Calculated properties

formula  space group  system  method  remark  result
*SiCl3N(CH3)2 → *SiCl2N(CH3)2 + *Cl on the Co/Si-terminated CoSi2(110) facet  -  -  harmonic transition-state theory on optB88-vdW//rev-vdW-DF2  the same calculation in rev-vdW-DF2 missed its lab check on barriers  log10 of the forward rate constant in s⁻¹ (200 °C) 6.0; log10 of the forward rate constant in s⁻¹ (300 °C) 6.9; log10 of the forward rate constant in s⁻¹ (400 °C) 7.5; log10 of the backward rate constant in s⁻¹ (300 °C, per site at unit coverages) 0.8; log10 of the reaction probability per collision from the gas (300 °C) -3.5
rutile SnO2  P42/mnm, tetragonal  arsenic-on-tin substitution (As(Sn)), charge +1, no free-carrier scattering, 1e20 defects/cm³  r2SCAN + T-matrix and Boltzmann transport  this method missed its lab check on dopants that give free carriers; the defect's scattering is probably a little low  mean phonon-defect scattering rate (1.5 THz) 0.36 ns⁻¹; mean phonon-defect scattering rate (2 THz) 1.3 ns⁻¹; mean phonon-defect scattering rate (3 THz) 14 ns⁻¹; mean phonon-defect scattering rate (4 THz) 39 ns⁻¹; mean phonon-defect scattering rate (6 THz) 66 ns⁻¹; mean phonon-defect scattering rate (8 THz) 98 ns⁻¹
O_i near the a-SiO2/a-InGaZnO4 interface  -  6.2 Å into the amorphous InGaZnO4 from interface 2, bonded to 1 In + 1 O + 1 Zn at charge +2, bonded to 2 Ga + 1 In + 1 Zn at charge -2  HSE06 hybrid DFT  one site in one model; the defect moves or rebonds away from this site; not converged with the cell's size; an unsure charge correction; this method missed its lab check; includes rebonding  mass-weighted displacement ΔQ between the charge states (+2/0) 23.4 amu^½ Å
silanol-terminated SiO2 (α-cristobalite, (101) face) with 4.9 single ≡Si–OH sites per nm²  -  O atom (in ClH3MoO3; bonded to H and Mo; donating an H bond to O) of the adsorbed product of the step O-MoCl2(OH)2* + H2O → O-MoCl(OH)3* + HCl (earlier: MoCl5 binds at O-H and loses Cl as HCl, then H2O replaces the grafted group's Cl with OH, releasing HCl (twice)), coverage 0.61 per nm²  PBEsol ΔSCF on r2SCAN+rVV10 geometries  its lab check passed, but had no case like this; the product may have lower forms  core-level O 1s binding energy (from the vacuum level of the adsorbate-free surface, calibrated to one measured line) 537.34 eV; core-level O 1s binding-energy shift (relative to the substrate's own line) -0.60 eV
ZnTe  F-43m  F on Te's site at the intrinsic stacking fault on (111), charge +1  r2SCAN meta-GGA  -  Bader charge of F (on the site nearest the fault plane) -0.79 e; distance from F to its nearest atom (on the site nearest the fault plane) 2.006 Å; Bader charge of F (far from the fault) -0.79 e; distance from F to its nearest atom (far from the fault) 2.003 Å
otherwise clean 2×1-reconstructed Si0.75Ge0.25(001)  -  reaction H* + H* → H2(g) (recombinative desorption) at the two atoms of one dimer (Si-H and Si-H), 2.41 nm² cell  HSE06-D3(BJ)//r2SCAN+rVV10  not checked against measurements; one random arrangement of the alloy  reaction energy (to the separated products) 1.98 eV; reaction energy (to the adsorbed products, before desorption) 1.89 eV; desorption energy of the gaseous product 0.09 eV
O-precovered Ru(0001) (0.25 ML, hcp sites, 2×2)  -  Cl atom (in ClGa; bonded to Ga) of reacted GaCl3 (split into ClGa (on Ru) and 2 × Cl (on Ru)), coverage 0.99 per nm²  r2SCAN ΔSCF on r2SCAN+rVV10 geometries  its lab check passed, but had no case like this; other products may be lower  core-level Cl 2p3/2 binding energy (from the Fermi level, calibrated to one measured line) 198.44 eV
hydroxylated wurtzite ZnO(10-10), with 3.0 terminal OH, 3.0 bridging OH and 3.0 H2O per nm²  -  band of the bend of OH bonded to Zn (mixed with the torsion of OH2 bonded to Zn; 4 modes per cell), 1.3 nm² cell  r2SCAN+rVV10  such values missed their lab check in r2SCAN+rVV10  harmonic wavenumber (intensity-weighted mean) 717 cm-1; harmonic wavenumber with D in place of H 536 cm-1
elementary step *SiCl2I → *SiClI + *Cl on tetragonal-phase MoSi2(110) with mixed Mo/Si termination  -  -  rev-vdW-DF2  -  Cl-Si distance in the transition state (breaking bond) 3.17 Å; magnitude of the transition state's imaginary frequency (rigid slab) 27 cm-1; net Bader charge on the adsorbate in the transition state -0.69 e; zero-point correction to the forward barrier -0.01 eV
clean NiSi(010) surface (indexed in Pnma with b as the shortest axis)  -  O atom (bonded to C, and to Si of the surface; O-C 1.26 Å, O-surface Si 1.81 Å) of intact adsorbed Mo(CO)6, coverage 0.89 per nm²  r2SCAN ΔSCF on r2SCAN+rVV10 geometries  not checked against measurements; the thin slab distorts; the surface is metastable, as it has a lower form; at best metastable, as a reacted form is lower; a bond of the surface opens  core-level O 1s binding-energy shift (relative to O bonded to C in gaseous hexacarbonylmolybdenum, after adding the adsorbate-free surface's work function) -2.58 eV; initial-state part of the O 1s shift (relative to O bonded to C in gaseous hexacarbonylmolybdenum, after adding the adsorbate-free surface's work function) -0.17 eV; final-state (screening) part of the O 1s shift (relative to O bonded to C in gaseous hexacarbonylmolybdenum, after adding the adsorbate-free surface's work function) -2.41 eV
Si–C bond cleavage by aqueous F⁻ in the low-k organosilicate cluster model Si(OH)2F-CH3  -  3 further explicit waters, etchant at 1 mol/L, associative path  DLPNO-CCSD(T)/CBS//B3LYP-D4 plus ωB97M-V/SMD solvation  this method missed its lab check  Gibbs energy of the reactant complex relative to the separated reactants (25 °C) 21.0 kJ/mol; Gibbs energy of the first transition state relative to the separated reactants (Si-F forms, 25 °C) 41.5 kJ/mol; Gibbs energy of the intermediate relative to the separated reactants (adduct, 25 °C) 21.0 kJ/mol; Gibbs energy of the second transition state relative to the separated reactants (Si-C breaks and 2 H transfers, 25 °C) 176.7 kJ/mol; Gibbs energy of the product complex relative to the separated reactants (25 °C) -85.1 kJ/mol
TiSi  Pnma  free-standing 1.09 nm thick (010) film, 6 atomic layers, 300 K, current along [100]  r2SCAN meta-GGA  not checked against measurements  ballistic conductance per width (Fermi level shifted by -0.2 eV) 3.63 G₀/nm; ballistic conductance per width (Fermi level shifted by -0.1 eV) 3.10 G₀/nm; ballistic conductance per width (Fermi level shifted by +0.1 eV) 3.65 G₀/nm; ballistic conductance per width (Fermi level shifted by +0.2 eV) 3.64 G₀/nm
gaseous MnCl(CO)2  -  name: dicarbonylchloromanganese  ωB97M-V//ωB97X-D3(BJ)  not checked against measurements; a ground state's spin is unsure; spin-contaminated  adiabatic electron affinity 1.57 eV; anion vertical detachment energy 2.12 eV
antipolar Pbca-HfO2 with 6.25% of the host cations replaced by lanthanum and 6.25% by tantalum  -  stress-free, one quasi-random Hf28La2Ta2O64 cell  r2SCAN+rVV10  -  effective coordination number of O 3.3; mean bond length of O 2.133 Å
amorphous Si3N4 with 4.3 NH2 and 4.3 NH per nm²  -  reaction N-H* + HfCl4 → N-HfCl3* + HCl at a full inhibitor layer of 1,2-ethanedithiol (bound by ethanedithiol + NH2* → C2H5S2* + NH3; 3.4 per nm²), 1.16 nm² cell  ωB97M-V//r2SCAN+rVV10  not checked against measurements; from a constrained structure, not a true saddle; its edge-sharing tetrahedra may be unusually reactive; one patch of a glass that a learned potential made; the reference layer relaxed to a lower form; the slab has a lower form  transition-state energy (relative to the separated reactants) 0.79 eV; activation barrier (from the adsorbed state) 2.10 eV; shift of the transition-state energy by the inhibitor (inhibited less uninhibited surface, each at its best site) 2.11 eV
cleavage by aqueous HF of the Si–N bond of Si(NH2)2-NH in cyclic Si(NH2)2NH(SiH2NH)2, a cluster model for silicon nitride  -  3 further explicit waters, etchant at 1 mol/L, associative path  ωB97M-V/SMD//B3LYP-D4  this method missed its lab check; in ωB97M-V/SMD it lies below a neighboring minimum, so is no barrier from that side  Gibbs energy of the second transition state relative to the separated reactants (H transfer, 25 °C) 7.4 kJ/mol; Gibbs energy of the fourth transition state relative to the separated reactants (Si-N breaks, 25 °C) -8.5 kJ/mol
[ReO2F3(H2O)](aq) + HF(aq) = [ReO2F3(HF)](aq) + H2O  -  -  PBE0-D3(BJ)/SMD//B3LYP-D4 with no outer waters  not checked against measurements, and ωB97M-V/SMD's mean absolute error on binding constants is 8.1 log units  log10 of the equilibrium constant at 25 °C -8.0
amorphous HfO2 with 6.7 OH per nm²  -  reaction O-H* + HfCl4 → O-HfCl3* + HCl at a full inhibitor layer of acetylacetone (enol) (bound by Hacac + OH* → C5H7O2* + H2O; 3.3 per nm²), 1.19 nm² cell  rev-vdW-DF2//r2SCAN+rVV10  not checked against measurements; one patch of a glass that a learned potential made  reaction energy (from the separated reactants to the adsorbed products) -0.21 eV; reaction energy (from the separated reactants to the separated products) 0.25 eV
aqueous complexation of [Cd(H2O)7]²⁺ by C6H5O7³⁻ yielding [Cd(C6H5O7)(H2O)5]⁻ plus 2 H2O  -  ligand, in any protonation state: citrate  r2SCAN-D4/SMD//B3LYP-D4 with 12 explicit outer waters  the same calculation in ωB97M-V/SMD missed its lab check; the method's mean absolute error on like measurements is 1.9 log units  log10 of the binding constant at 25 °C 11.2
cubic diamond (C)  -  vacancy–vacancy defect pair (V(C)–V(C)), charge 0, spin 1, about C2 symmetry, nucleus: C with 3 C at 1.50 to 1.51 Å, 2.64 Å from the atom with the most spin, mean of 2 alike  DD-PBE0 on HSE06 geometries  the ground state is unsure; may be spin-contaminated  isotropic ¹³C hyperfine coupling a -34.0 MHz; axial ¹³C hyperfine coupling b (A∥ = a + 2b) -12.9 MHz; net spin on the atom (in its Voronoi cell) -0.253 electrons
the gas-phase silylation TiCl4 + SiH4 → Ti(SiH3)Cl3 + HCl  -  -  ωB97X-D3(BJ)  -  activation entropy at 298 K and 1 bar (from separated reactants, singlet path) -126.9 J/(mol K); zero-point contribution to the activation enthalpy (from separated reactants, singlet path) -2.3 kJ/mol
amorphous HfO2 on an amorphous InGaZn4O7 substrate  -  O atom (bonded to 1 In at 2.08 Å and 2 Hf at 2.08 to 2.21 Å; 1.0 Å into the amorphous HfO2 from the interface) in a stack  HSE06 hybrid DFT  one small model of the interface  intrinsic-atomic-orbital (IAO) charge of O (ground state) -0.82 e
Gd-doped m-ZrO2 (P21/c), 6.25 cat% Gd, with 1.56% compensating O vacancies  -  clamped to the polar phase's (001) plane at -3% biaxial strain, in its own lowest orientation, one quasi-random Zr30Gd2O63 cell  r2SCAN meta-GGA  not checked against measurements; the monoclinic phase is strongly distorted  shortest edge of the pseudocubic cell 4.946 Å; middle edge of the pseudocubic cell 5.133 Å; longest edge of the pseudocubic cell 5.498 Å
Ru-doped stepped Ir(211) (one dopant atom on the Ir site 2.2 Å below the surface)  -  -  rev-vdW-DF2  -  height of Ru above the clean surface's top atoms -2.23 Å; displacement of Ru from the lattice site 0.02 Å; distance from Ru to the nearest Ir 2.60 Å; Bader charge of Ru 0.36 e; largest displacement of a host atom 0.02 Å